First-principles data

NdCuS2 (P21/c), self-trapped electron by r2SCAN (remark: no self-trapped carrier was found) => E_trap 0.00 eV
MgGaF5 (C2221), (010) surface, ending in half a plane of F over Ga, from the bulk band edges by HSE06 => CBM depth below vacuum 5.2 eV
VWO4 (Cmmm) by r2SCAN => calculated fundamental gap including spin–orbit effects 0.00 eV
monoclinic KCrF3, (0 1 0) face, half a layer of K termination above F by r2SCAN+U => onset of empty surface states below the bulk CB edge 0.16 eV, mean in-plane tensile surface stress -0.7 N/m
Ba2GeSb4S10 (P42/mbc), K on Ba's site by r2SCAN+rVV10 with HSE06 band edges => charge-state transition level (+/−) referenced to the VBM 0.22 eV, charge-state transition level (+/−) under the CBM 1.64 eV
BaDy2S4 (Pnma), (1 0 0) face, Ba termination above S, from the bulk band edges by r2SCAN+rVV10 (remark: 4f levels left out) => ionisation energy 4.5 eV
MgNH (P6/m), interstitial Mg, in equilibrium with the phases into which the crystal would decompose by r2SCAN with HSE06 band edges => defect formation energy of the +2 charge state for E_F at the valence band edge -2.27 eV, defect formation energy of the +1 charge state for E_F at the valence band edge -0.24 eV, defect formation energy of the 0 charge state for E_F at the valence band edge 2.20 eV, defect formation energy of the -1 charge state for E_F at the valence band edge 5.95 eV
YGaO3 (C2/c), (1 0 0) face, Ga termination above O and 2 O, from the bulk band edges by r2SCAN => ionisation energy 7.8 eV
La8Ge3Se5 (R-3m) by r2SCAN+rVV10 => shortest La–Ge bond length 3.03 Å, shortest La–Se bond length 3.08 Å
cubic Na3PSe4 (I-43m), (100) surface, ending in 2 Se over Na3P, from the bulk band edges by r2SCAN => CBM depth below vacuum 4.1 eV
DyZn12 (I4/mmm), (1 0 1) face, Zn termination above DyZn4 by r2SCAN => workfunction 4.1 eV
ZrSe2 (R-3m), (0001) surface, ending in Se over Zr by r2SCAN+rVV10 => shift of the outer Se atoms toward the vacuum, relative to the slab midplane 0.00 Å